{"compound": "4H-carborundum", "space_group": "P63mc, no. 186", "system": "rhodium on the silicon site, 4H polytype, charge -2, spin 3/2, on the hexagonal site of Si, about C3v symmetry, nucleus: C with 3 Si at 1.82 Å and 1 Rh at 2.07 Å, 2.07 Å from the atom with the most spin, mean of 3 alike", "method": "DFT-HSE06", "smallest-magnitude principal value of the ¹³C hyperfine tensor [MHz]": -0.32, "middle principal component of the carbon-13 HFC tensor (ordered by magnitude) [MHz]": -0.55, "¹³C hyperfine tensor eigenvalue with the largest absolute value [MHz]": 11.3, "core-polarization contribution to the ¹³C isotropic hyperfine coupling constant [MHz]": -5.32}
{"compound": "diamond (carbon)", "system": "substitutional hafnium, charge -1, spin 1/2, about D2d symmetry, nucleus: C with 4 C at 1.49 to 1.57 Å, 2.6 Å from the atom with the most spin, mean of 8 alike", "method": "DFT-HSE06", "smallest-magnitude principal value of the ¹³C hyperfine tensor [MHz]": 59.1, "middle principal component of the carbon-13 HFC tensor (ordered by magnitude) [MHz]": 59.3, "¹³C hyperfine tensor eigenvalue with the largest absolute value [MHz]": 61.9, "core-polarization contribution to the ¹³C isotropic hyperfine coupling constant [MHz]": 0.74}